Simulation summary

## amorphous oxide with a metal composition of In:Ga:Zn = 3:1:1, O atom (bonded to 2 In and 1 Ga at 1.88 to 2.18 Å), defect-free, quenched sample 3
r²SCAN with semicore states results
remark: such values missed their lab check; a learned potential made the glass
C_Q (e²qQ/h) of ¹⁷O: 3.83 MHz

## amorphous InGaZnO4, O atom (bonded to 1 Ga and 2 Zn at 1.84 to 1.97 Å), defect-free, quenched sample 2
DFT (r2SCAN) results
remark: such values missed their lab check; a learned potential made the glass
C_Q (e²qQ/h) of ¹⁷O: 5.93 MHz
ηQ: 0.60

## amorphous oxide with a metal composition of In:Ga:Zn = 1:3:2, O atom (bonded to 1 In and 2 Ga at 1.86 to 2.13 Å), defect-free, quenched sample 3
HSE06 on r²SCAN geometries results
remark: such values missed their lab check; a learned potential made the glass
C_Q (e²qQ/h) of ¹⁷O: 3.77 MHz

## amorphous oxide with a metal composition of In:Ga:Zn = 4:1:1, O atom (neighbours In at 2.10 Å (which has 5 O), In at 2.12 Å (6 O), In at 2.26 Å (6 O), In at 2.28 Å (5 O); 3.62 Å from the defect) at interstitial H (charge -1; as H on metal; nearest metals Zn at 1.7 Å, In at 2.1 Å, Ga at 2.2 Å, In at 3.2 Å and In at 3.7 Å)
LAK on r²SCAN geometries results
remark: such values missed their lab check; a learned potential made the glass; usually not the lowest form at this charge; includes a lasting rearrangement of the glass
C_Q (e²qQ/h) of ¹⁷O: 2.74 MHz
ηQ: 0.25

## amorphous In-Zn oxide (In:Zn = 2:1), O atom (bonded to 3 In and 1 Zn; 3.03 Å from the defect) (the higher in coupling of 2 such) at interstitial H (charge -1; as H on metal; nearest metals Zn at 1.7 Å, In at 1.8 Å, Zn at 3.0 Å, In at 3.2 Å and In at 3.3 Å)
DFT (r2SCAN) results
remark: such values missed their lab check; a learned potential made the glass; usually not the lowest form at this charge
C_Q (e²qQ/h) of ¹⁷O: 4.95 MHz
ηQ: 0.51

## amorphous oxide with a metal composition of In:Ga:Zn = 2:1:1, O atom (bonded to 3 In and 1 Ga at 1.86 to 2.44 Å), defect-free, quenched sample 3
HSE06 on r²SCAN geometries results
remark: such values missed their lab check; a learned potential made the glass
C_Q (e²qQ/h) of ¹⁷O: -2.26 MHz

## amorphous In-Ga-Zn oxide (In:Ga:Zn = 5:1:3), O atom (bonded to 1 In and 3 Zn at 1.84 to 2.21 Å), defect-free, quenched sample 1
HSE06 on r²SCAN geometries results
remark: such values missed their lab check; a learned potential made the glass
C_Q (e²qQ/h) of ¹⁷O: -2.47 MHz

## amorphous oxide with a metal composition of In:Ga:Zn = 3:1:2, O atom (bonded to 2 In and 1 Ga at 1.85 to 2.17 Å), defect-free, quenched sample 4
r²SCAN with semicore states results
remark: such values missed their lab check; a learned potential made the glass
C_Q (e²qQ/h) of ¹⁷O: 4.40 MHz